ordered LaOI0.5Cl0.5 (P4mm); r2SCAN shifted to the HSE06 gap with spin–orbit coupling; long-wavelength index of refraction 2.03; high-frequency dielectric constant 4.12; real part of the complex refractive index at 589 nm 2.08; zero-frequency electronic birefringence Δn(0) 0.046; birefringence Δn at 589 nm 0.048; Abbe value 32
Sr2TiRuO6 (I4/m); HSE06; calculated smallest direct gap 1.47 eV
BiPaV2O8 (I-4m2); HSE06; calculated energy band gap 1.10 eV
NaIrTl2H6 (P-3m1); r2SCAN; basal-plane hole effective mass 3.9 m₀; hole effective mass along the c axis 1.9 m₀
La2Ti3O9 (P2_1); r2SCAN shifted to the HSE06 gap; index of refraction for 589 nm light polarized perpendicular to the bc-plane 2.02; index of refraction along b at a wavelength of 589 nm 2.09; real part of the refractive index for E ∥ c at 589 nm 2.12
Li8OsO6 (P-1); r2SCAN; ΔE_hull 46 meV atom⁻¹; cohesive energy 4.35 eV atom⁻¹; crystallographic density D_x 4.52 g/cm3; energy of formation including the spin-orbit interaction -1.837 eV atom⁻¹
Zr3FeGe3 (C2/m); r2SCAN; largest on-site spin moment (sphere-integrated) 2.25 μ_B
NbMnRuSn (F-43m); r2SCAN; average spin moment per Mn atom including induced moments 3.33 μ_B
KAcNb6Cl18 (R3); r2SCAN+rVV10; average K Bader charge 0.90 e; average Ac Bader charge 2.28 e; average Nb Bader charge 1.39 e; average Cl Bader charge -0.64 e
CuPSe (Pnma); r2SCAN; shortest Cu–P bond length 2.19 angstrom; shortest P–Se bond length 2.29 angstrom
CsBe2GaCl6 (C2/c); r2SCAN+rVV10; ⟨V_Bader⟩(Cs) 38.1 Å^3; ⟨V_Bader⟩(Be) 2.1 Å^3; ⟨V_Bader⟩(Ga) 24.1 Å^3; ⟨V_Bader⟩(Cl) 35.1 Å^3
Mg6ZnMnO8 (P4/mmm); HSE06; max abs(m) in Mn atomic spheres 4.15 μ_B